First-principles data

inward O diffusion at Ru(0001), adsorbed oxygen at 15.7 atoms per nm² (9 per cell), only the most loosely bound atom leaving the adlayer, from its most favorable surface site to its most favorable site at most 2.15 Å below the surface / rev-vdW-DF2 (remark: not checked against measurements) / overall energy barrier without zero-point correction 4.79 eV / zero-point energy correction to the barrier -0.01 eV / preexponential factor A at 300 °C 6.8e+12 s⁻¹
hydroxylated monoclinic ZrO2(-111) with 2.3 terminal OH, 2.3 bridging OH and 2.3 H2O per nm², reaction O-H* + ZrCp(NMe2)3 → O-Zr(C5H5)(NMe2)2* + HNMe2 (first ligand exchange), 1.33 nm² slab cell / ωB97M-V//r²SCAN+rVV10 (remark: r2SCAN+rVV10 missed its lab check on barriers; a lower path may exist; includes a rearrangement after desorption) / maximum uphill energy along the full pathway through desorption, from any state to any later one 0.16 eV
fluorinated w-ZnO(10-10) (11.9 F/nm²), ligand transfer F* + SiCl(CH3)3 → Cl* + SiF(CH3)3, which hands Cl to a top Zn atom (originally bonded to 4 F and 1 O), lateral cell area of 1.34 nm² / r²SCAN+rVV10 (remark: this method missed its lab check on barriers; a more strongly bound state lies off this path; the surface is metastable, as it has a lower form) / effective activation energy Ea,eff (largest uphill climb from any state to a later one, desorption included) 0.65 eV
inward N diffusion at Mo(111), weakest-bound of 5 N adatoms per supercell (9.7 atoms/nm²), from its preferred subsurface site in the top 2.15 Å to its preferred site 2.15 to 4.3 Å below the surface, others still adsorbed / RPBE on rescaled rev-vdW-DF2 geometries (remark: not checked against measurements; the layer reconstructs the surface, and other reconstructions may be lower; metastable, as a structure with one of the layer's atoms under the surface lies lower; a whole plane shifted sideways, so it may depend on the slab's size; a lower minimum on the outer side makes the barrier from there higher; the saddle leads to a state with another adatom moved) / overall energy barrier without zero-point correction 1.04 eV
α-AlF3 (01-12) surface with one additional AlF3 unit on it, ligand transfer F* + Ga(NMe2)3 → NMe2* + GaF(NMe2)2, which hands NMe2 to the added Al atom (originally bonded to 5 F), lateral cell area of 1.92 nm² / RPBE//r²SCAN+rVV10 (remark: r2SCAN+rVV10 missed its lab check on barriers; a higher saddle may lie on the way; the product has a lower form; the saddle may be that of another motion) / effective activation energy Ea,eff (largest uphill climb from any state to a later one, desorption included) 1.09 eV
H migration toward the interior of rhodium at its stepped (211) surface, adsorbed hydrogen at 15.5 atoms per nm² (11 per cell), only the most loosely bound atom leaving the adlayer, from its most favorable surface site to its most favorable site at most 2.15 Å below the surface / BEEF-vdW on rescaled rev-vdW-DF2 geometries (remark: not checked against measurements) / overall energy barrier without zero-point correction 0.64 eV
pristine Ir(111) surface, reaction F* + SiMe3* → SiMe3F (ligand's removal by a reducing agent's fragment; following SiMe3F → SiMe3* + F*; the grafted Si is bonded to one Ir of the surface), 1.02 nm² slab cell / rev-vdW-DF2//r²SCAN+rVV10 (remark: not checked against measurements; a higher saddle may lie on the way; other bonds change too) / maximum uphill energy along the full pathway through desorption, from any state to any later one 0.55 eV
F-terminated β-Ga2O3(010) (11.6 F/nm²), ligand transfer F* + SiBr4 → Br* + SiFBr3, which hands Br to a top Ga atom (originally bonded to 3 F and 2 O), lateral cell area of 1.37 nm² / rev-vdW-DF2//r²SCAN+rVV10 (remark: r2SCAN+rVV10 missed its lab check on barriers; a more strongly bound state lies off this path; the saddle covers only part of the step; the surface is metastable, as it has a lower form) / effective activation energy Ea,eff (largest uphill climb from any state to a later one, desorption included) 0.66 eV